Q: What does DFT-HSE06 give for ordered Zr0.25Ti0.75O2 [P-4m2, tetragonal] (biaxially strained by -3.6% in the (110) plane)?
A: The calculated bandgap energy is 3.42 eV.

Q: What does GFN1-xTB (tight binding) give for Ge3Si7 [Imm2] (-1.5% biaxial strain in the (001) plane)?
A: The cell volume per atom is 22.4 Å³/atom.